First-principles data

## InGaZnO₄ in a low-density amorphous state at 5.53 g/cm³, Ga atom (bonded to 4 O; 4.00 Å from the defect) at an O vacancy (charge 0; the missing O was bonded to 1 In, 1 Ga and 2 Zn; nearest metals In at 1.9 Å, Zn at 2.0 Å, Zn at 2.2 Å, Ga at 2.3 Å and Zn at 3.6 Å)
r²SCAN results
remark: such values missed their lab check; a learned potential made the glass
gallium-71 quadrupolar coupling C_Q: 14.4 MHz
EFG asymmetry parameter η: 0.56